DFT results

| Crystal | Space group | Functional | Result |
|---|---|---|---|
| In2NpO6 | #136 | r²SCAN+U | absolute value of the spin moment μ_S at the Np site (SOC included) 0.99 μB |
| Zr4SiC3 | P63/mmc | r²SCAN | shear modulus of elasticity 134 GPa; modulus of elasticity 324 GPa; transverse contraction ratio 0.21; calculated density 6.06 g/cm3; K 186 GPa; elastic anisotropy (universal index) 0.04 |